Simulation summary

Formula, Symmetry, System, Functional, Remark, Substitution energy [eV]
NbWTe4, P-6m2, "Sc substituting for Nb, 1 in 4", PET-MAD-S 1.6 (machine-learned potential), doubtful: it includes the strain energy of another functional's geometry, -1.1